Calculated properties

r²SCAN gives Pd₅AuBi₄ (space group I4) a Bi 6p electron count per atom (filled states) of 3.0 and a centroid of the occupied Bi 6p PDOS (EF = 0) of -3.40 eV. r²SCAN predicts that Sr₂Zn₃GaSn₄ (space group P4̄m2) has a Sn 5s electron count per atom (filled states) of 1.6, a centroid of the occupied Sn 5s PDOS (EF = 0) of -7.64 eV, a Sn 5p electron count per atom (filled states) of 3.5 and a centroid of the occupied Sn 5p PDOS (EF = 0) of -2.97 eV. r²SCAN gives Mg4AgZn2 (space group R-3m) an Ag 4d electron count per atom (filled states) of 9.9, a centroid of the occupied Ag 4d PDOS (EF = 0) of -5.55 eV, a Zn 3d electron count per atom (filled states) of 10 and a centroid of the occupied Zn 3d PDOS (EF = 0) of -7.67 eV. r²SCAN predicts that BaInSi (space group Imma) has a Si 3p electron count per atom (filled states) of 3.3 and a centroid of the occupied Si 3p PDOS (EF = 0) of -2.98 eV. r²SCAN gives K₃NaH₄ (space group Cmmm) a K 3p electron count per atom (filled states) of 6.0, a potassium 3p band centre (filled states only, valence band top at zero) of -12.84 eV, a H 1s electron count per atom (filled states) of 1.6 and a hydrogen 1s band centre (filled states only, valence band top at zero) of -0.43 eV. r²SCAN predicts that Y₁₂Ni₅Ga (space group Immm) has a Ga 4p electron count per atom (filled states) of 2.7 and a centroid of the occupied Ga 4p PDOS (EF = 0) of -1.47 eV. r2SCAN+rVV10 gives AgCu2TeSe4 (space group I-42m) a Te 5p electron count per atom (filled states) of 3.4, a Se 4p electron count per atom (filled states) of 4.6 and a centroid of the occupied Se 4p PDOS (EF = 0) of -3.50 eV. r2SCAN+rVV10 predicts that Rb2TlTaS4 (space group I-4) has a S 3p electron count per atom (filled states) of 4.8 and a sulfur 3p band centre (filled states only, valence band top at zero) of -1.93 eV. r²SCAN predicts that SrW6S8 (space group R-3) has a W 5d electron count per atom (filled states) of 5.0, a centroid of the occupied W 5d PDOS (EF = 0) of -2.83 eV, a S 3p electron count per atom (filled states) of 4.6 and a centroid of the occupied S 3p PDOS (EF = 0) of -4.10 eV. r²SCAN gives Ba2MgAg3Al4 (space group P-4m2) a Ba 5p electron count per atom (filled states) of 6.0, a centroid of the occupied Ba 5p PDOS (EF = 0) of -13.37 eV, an Ag 4d electron count per atom (filled states) of 9.8, a centroid of the occupied Ag 4d PDOS (EF = 0) of -5.17 eV, an Al 3p electron count per atom (filled states) of 2.7 and a centroid of the occupied Al 3p PDOS (EF = 0) of -1.91 eV. r²SCAN predicts that NaHf₂(AsO₄)₃ (space group R3̄c) has an O 2p electron count per atom (filled states) of 5.0 and an oxygen 2p band centre (filled states only, valence band top at zero) of -2.24 eV. r²SCAN predicts that Ti₂VIn (space group P4/mmm) has a Ti 3d electron count per atom (filled states) of 2.9, a centroid of the occupied Ti 3d PDOS (EF = 0) of -1.39 eV, a V 3d electron count per atom (filled states) of 3.9, a centroid of the occupied V 3d PDOS (EF = 0) of -1.36 eV, an In 5s electron count per atom (filled states) of 1.2 and a centroid of the occupied In 5s PDOS (EF = 0) of -6.11 eV.